Calculated properties

At the PBE level, InGaNAs (R3m) shows a density of 5.768 g/cm³, a mean distance to the nearest neighbour of 2.158 Å, a lattice constant a of 3.813 Å, a lattice constant c of 18.76 Å and a mean distance from the N site to its 4 nearest neighbours of 2.210 Å.